crystal, space group, method, remark, top zone-centre optical mode [cm⁻¹]
KNaTa2O6, P4/mmm, SevenNet-0 (machine-learned potential), without LO-TO splitting, 826